DFT results

With GGA-PBEsol, we obtain for Cu substituting for Co in NaGdCoWO6 (P21) (1 in 4) a density of states N(E) averaged over approximately E_F ± 0.4 eV of 0.356 states/eV per atom, a DOS spin polarization near E_F of -84.22 %, a total magnetization of the cell of 38 μ_B and a largest local spin magnetic moment μ_spin of 6.860 μ_B.

With r²SCAN, we obtain for a neutral Ti monovacancy (V_Ti) (site 2 of 3) in Al₉Mo₃Ti₄ (P4/mmm, #123) (supercell of 32 atoms) a density of states N(E) averaged over approximately E_F ± 0.4 eV of 0.587 states/eV per atom.

With LDA, we obtain for zirconium monofluoride (P4₂/mmc, #131) a density of states N(E) averaged over approximately E_F ± 0.4 eV of 0.771 states/eV per atom.

With r²SCAN, we obtain for an Ir atom occupying a vanadium lattice site (Ir_V) in D022 vanadium trialuminide (1-in-9 replacement) a density of states N(E) averaged over approximately E_F ± 0.4 eV of 0.271 states/eV per atom.

With r²SCAN, we obtain for neutral antisite Zr on the Fe sublattice (Zr_Fe) in Al₈Fe₄Zr (I4/mmm, #139) (supercell of 26 atoms) a density of states N(E) averaged over approximately E_F ± 0.4 eV of 0.466 states/eV per atom, a DOS spin polarization near E_F of -21.22 %, a total magnetization of the cell of 10.21 μ_B and a largest local spin magnetic moment μ_spin of 1.996 μ_B.

With r²SCAN, we obtain for Zn₂BaSb₂ (P-3m1, #164) a density of states N(E) averaged over approximately E_F ± 0.4 eV of 0.055 states/eV per atom.

Calculations on a neutral La monovacancy (V_La) (next to 2 As and 4 Se) in La₈As₃Se₅ (R-3m, #166) (supercell of 32 atoms) with r²SCAN+SOC yield a density of states N(E) averaged over approximately E_F ± 0.4 eV of 0.410 states/eV per atom.

Calculations on neutral antisite Ge on the Rh sublattice (Ge_Rh) in RhRuBa₂Ge₂ (P-4m2, #115) (supercell of 24 atoms) with r²SCAN yield a density of states N(E) averaged over approximately E_F ± 0.4 eV of 0.649 states/eV per atom.

With optB88-vdW, we obtain for BiV₅Zr₆C₂ (Cm, #8) (close dopant pair) (remark: doubtful: the cells may differ in a second way, such as a distortion that only some of them made, so their differences needn't come from the stated change) a density of states N(E) averaged over approximately E_F ± 0.4 eV of 1.056 states/eV per atom.

Calculations on Ga substituting for In in LaNi2In (Pmma) (1 in 8) with HSE yield a density of states N(E) averaged over approximately E_F ± 0.4 eV of 0.420 states/eV per atom.

With HISS, we obtain for Mo₂V₉ (C2/m, #12) a density of states N(E) averaged over approximately E_F ± 0.4 eV of 0.994 states/eV per atom.

Calculations on MoTaSSe₃ (P3m1, #156) with LDA yield a density of states N(E) averaged over approximately E_F ± 0.4 eV of 0.362 states/eV per atom.